Simulation summary

r2SCAN+U+rVV10 gives NiSbO2Cl (space group No. 11) a NN Sb–O separation of 2.02 Å, a NN Ni–O separation of 2.03 Å and a NN Ni–Cl separation of 2.30 Å.
r2SCAN+rVV10 predicts that TlPrP2Se6 (space group No. 14) has a NN P–Se separation of 2.16 Å, a NN Pr–Se separation of 3.07 Å and a NN Tl–Se separation of 3.27 Å.
r2SCAN predicts that HfZrAl6 (space group I4mm) has a shortest Al–Al distance of 2.82 Å, a NN Hf–Al separation of 2.82 Å and a NN Zr–Al separation of 2.82 Å.
r2SCAN predicts that LaV6Sn6 (space group No. 191) has a NN V–Sn separation of 2.83 Å, a shortest Sn–Sn distance of 2.94 Å and a NN La–Sn separation of 3.17 Å.